First-principles data

Calculations on K₄CaCe₃S₈ (potassium calcium cerium sulfide) in R3̄m, #166 with r²SCAN+rVV10 yield a principal EFG component Vzz at the Ca site of 0.98 ×10²¹ V/m², a calcium electric field gradient (EFG) asymmetry parameter of 0.00, a magnitude of e²qQ/h at the Ca site of 0.968 MHz and a highest nuclear quadrupole resonance frequency of calcium of 0.207 MHz.

Calculations on holes in Pd₂In₂O₇ pyrochlore with HSE06 + spin-orbit coupling yield a thermopower S with 1e+18 carriers/cm³ at 300 K of 678 μV K⁻¹, a thermopower S with 1e+19 carriers/cm³ at 300 K of 480 μV K⁻¹, a thermopower S with 1e+20 carriers/cm³ at 300 K of 293 μV K⁻¹ and a thermopower S with 1e+21 carriers/cm³ at 300 K of 140 μV K⁻¹.

Calculations on wakefieldite-(Nd) (NdVO₄) (single point on the r2SCAN geometry) with G₀W₀@HSE06 (remark: 4f levels left out) yield a calculated smallest direct band-gap energy Eg,dir of 5.29 eV. As measured, it has an optical gap of 3.72 eV (zircon, single crystal, 298 K, direct, from Urbach-edge fit, optical absorption).

Calculations on Ni₃PtCu intermetallic in C2/m, #12 with DFT (r2SCAN) yield a principal EFG component Vzz at the Pt site of -5.13 ×10²¹ V/m² and a platinum electric field gradient (EFG) asymmetry parameter of 0.09.

Calculations on VAu intermetallic in C2/m, #12 with r²SCAN + spin-orbit coupling yield a m_orb(V) for M ∥ [1 0 −0.28] of -0.011 μ_B, a m_orb(Au) for M ∥ [1 0 −0.28] of 0.001 μ_B, a m_orb(V) for M ∥ [1 0 0.83] of 0.001 μ_B and a m_orb(Au) for M ∥ [1 0 0.83] of 0.002 μ_B.

With r²SCAN + spin-orbit coupling, we obtain for Co₂Pd₅Pt₅ intermetallic in C2/m, #12 a m_orb(Co) for M ∥ [1 0 0.45] of 0.064 μ_B.

With DFT (r2SCAN), we obtain for neutral V_In in Ba₃Zn₅In₂O₁₁ (barium zinc indium oxide) in F4̄3m, #216 (In-rich) (remark: ends as Zn on In's site beside a vacancy of Zn) a change in total magnetic moment of 3 μ_B.

With DD-RSH-CAM, we obtain for interstitial Ti in Ca3Ti2O7 in Cmc21 a (3+/4+) level's depth below the conduction band minimum of 0.78 eV.

With DFT (r2SCAN), we obtain for ScAu in Pnma a principal EFG component Vzz at the Au site of 21.9 ×10²¹ V/m² and a gold electric field gradient (EFG) asymmetry parameter of 0.67.

Calculations on C₃₀H₃₆Br₂N₂O₄ in P1̄, #2 with r²SCAN+rVV10 shifted to the HSE06 gap yield a photon energy at which the direct absorption coefficient reaches 10 μm⁻¹ of 3.03 eV.

Calculations on quadruple perovskite SrCu₃Sn₄O₁₂ (at 600 kelvin) with DFT (r2SCAN) yield a phonon frequency below which 50% of the heat is carried of 69 cm-1.

Calculations on Ba₃NiO₄ (barium nickel oxide) in R3̄, #148 with r²SCAN+U yield an average electron effective mass of 19.00 m_0.

With DFT (r2SCAN), we obtain for YFeIrGe₂ (yttrium iron iridium germanide) in I4̄m2, #119 a magnitude of e²qQ/h at the Ir site of 46.2 MHz and a highest nuclear quadrupole resonance frequency of iridium of 23.2 MHz.

With DFT (r2SCAN), we obtain for skutterudite CoSb₃ (at 300 kelvin) a phonon frequency below which 50% of the heat is carried of 45 cm-1 and a phonon frequency below which 90% of the heat is carried of 97 cm-1.

Calculations on KTeF₆ in R3̄m, #166 with hybrid DFT (HSE06) yield a calculated smallest direct band-gap energy Eg,dir of 1.57 eV and a calculated band gap including spin-orbit coupling of 1.56 eV.

Calculations on V₃Ni₂Rh₃ intermetallic in Pmmm, #47 with r²SCAN + spin-orbit coupling yield a magneto-crystalline anisotropy energy density K_MCA of 0.013 MJ/m³ and a magnetic anisotropy ΔE of 0.0084 meV per magnetic atom.